r²SCAN predicts that rhombohedral germanium telluride [R3m, rhombohedral] (polar rhombohedral structure, in compression along [10-10], other stresses relaxed) (remark: past the first instability in r2SCAN) has a lateral strain normal to both the load axis and [1̄21̄0] at 20% axial compression of 20.1 %, a lateral strain normal to both the load axis and [1̄21̄0] at 21% axial compression of 19.4 %, a lateral strain normal to both the load axis and [1̄21̄0] at 21.7% axial compression of 19.2 %, a lateral strain normal to both the load axis and [1̄21̄0] at 22% axial compression of 18.5 %, a lateral strain normal to both the load axis and [1̄21̄0] at 22.5% axial compression of 17.7 % and a lateral strain normal to both the load axis and [1̄21̄0] at 23% axial compression of 16.9 %. r²SCAN predicts that an ordered alloy with As substituting for 1 of 16 Ru atoms in ruthenium [P6₃/mmc, hexagonal] (electrically neutral P6̄m2 cell of Ru₁₅As, tensile test along [0001], fully relaxed apart from the imposed strain) (remark: run without spin, though a magnetic state lies lower at the highest stress) has a transverse strain ε⊥ orthogonal to [21̄1̄0] and the load under an applied tensile strain of 11.1% of -2.1 %, a transverse strain ε⊥ orthogonal to [21̄1̄0] and the load under an applied tensile strain of 12.5% of -2.4 % and a transverse strain ε⊥ orthogonal to [21̄1̄0] and the load under an applied tensile strain of 15% of -2.8 %.